{"formula": "Ga₂GeS", "sg": "I4̄2d, #122", "xc": "DFT-r2SCAN", "magnetic moment [μB/atom]": 0.00}
{"formula": "Rb2PbTiO4", "sg": "R3m", "xc": "DFT-r2SCAN", "magnetic moment [μB/atom]": 0.00}
{"formula": "lithium tetrafluoroaurate", "sg": "Cmc2₁, #36", "xc": "r2SCAN+rVV10", "magnetic moment [μB/atom]": 0.00}
{"formula": "Sc₇Pd₃₉AlSn₈Si", "sg": "Imm2, #44", "xc": "DFT-r2SCAN", "magnetic moment [μB/atom]": 0.00}
{"formula": "Ag₂AlF₅", "sg": "Immm, #71", "xc": "r2SCAN+rVV10", "magnetic moment [μB/atom]": 0.00}
{"formula": "FeCo₄Ga", "sg": "C2/m, #12", "xc": "DFT-r2SCAN", "magnetic moment [μB/atom]": 1.64}
{"formula": "In₃Al₇Sb₁₀", "sg": "C222, #21", "xc": "r2SCAN+rVV10", "magnetic moment [μB/atom]": 0.00}
{"formula": "Sc₃Ti₄ReN₈", "sg": "Cm, #8", "xc": "DFT-r2SCAN", "magnetic moment [μB/atom]": 0.00}
{"formula": "PtTe", "sg": "R3̄m, #166", "xc": "rev-vdW-DF2", "magnetic moment [μB/atom]": 0.00}
{"formula": "Bi₁₂NiGa₁₁O₄₈", "sg": "Cmmm, #65", "xc": "DFT-HSE06", "magnetic moment [μB/atom]": 0.01}
{"formula": "CuHgBeInTe₄", "sg": "I4̄, #82", "xc": "DFT-HSE06", "magnetic moment [μB/atom]": 0.00}
{"formula": "Ni2B", "sg": "Fddd", "xc": "DFT-r2SCAN", "magnetic moment [μB/atom]": 0.00}
{"formula": "CsBe4As3", "sg": "R-3m", "xc": "r2SCAN+rVV10", "magnetic moment [μB/atom]": 0.00}
{"formula": "Sr₃In₈SiI₃₂", "sg": "C2/m, #12", "xc": "optB86b-vdW", "magnetic moment [μB/atom]": 0.00}
{"formula": "AcCdAsSe", "sg": "Pmmn", "xc": "r2SCAN+rVV10", "magnetic moment [μB/atom]": 0.00}
{"formula": "LiSc₁₂(NH)(NH₂)₅F₃₀", "sg": "P1, #1", "xc": "DFT-r2SCAN", "magnetic moment [μB/atom]": 0.00}
{"formula": "ThPt₃", "sg": "P6₃/mmc, #194", "xc": "DFT-r2SCAN", "magnetic moment [μB/atom]": 0.00}
{"formula": "ZnCo₂N₂", "sg": "C2/m, #12", "xc": "DFT-r2SCAN", "magnetic moment [μB/atom]": 0.00}
{"formula": "Sc₄AsTe₄", "sg": "I4/m, #87", "xc": "DFT-r2SCAN", "magnetic moment [μB/atom]": 0.00}
{"formula": "Sn₃WSe₅", "sg": "Pc, #7", "xc": "HSE06+D3", "magnetic moment [μB/atom]": 0.00}
{"formula": "K₄Ba₈SbAs₃O₄", "sg": "Pm, #6", "xc": "r2SCAN+rVV10", "magnetic moment [μB/atom]": 0.00}
{"formula": "KAlSi", "sg": "P4/nmm", "xc": "DFT-r2SCAN", "magnetic moment [μB/atom]": 0.00}
{"formula": "Co₅Ir₂Pd₈", "sg": "I4/m, #87", "xc": "DFT-r2SCAN", "magnetic moment [μB/atom]": 0.99}
{"formula": "SrPbS₂", "sg": "I4₁/amd, #141", "xc": "r2SCAN+rVV10", "magnetic moment [μB/atom]": 0.00}